Computed values

1. Cs5Nb2S4Br9 (Immm): r²SCAN+rVV10 net magnetization 0.0 μB per atom
2. zinc tungstate (ZnWO4) (C2/m): r2SCAN meta-GGA net magnetization 0.0 μB per atom
3. ThCoC (P42/mmc): r2SCAN meta-GGA net magnetization 0.0 μB per atom
4. V2F5 (C2/c): r²SCAN+U+rVV10 (remark: the magnetic order is undecided) net magnetization 0.7 μB per atom
5. LaNiBe3 (I4mm): DFT (PBE) net magnetization 0.0 μB per atom
6. AlSbI6 (C2/m): r²SCAN+rVV10 net magnetization 0.0 μB per atom
7. TlCaZrF7 (Cmcm): r2SCAN meta-GGA net magnetization 0.0 μB per atom
8. LaAuTe (F-43m): DFT (PBE) net magnetization 0.0 μB per atom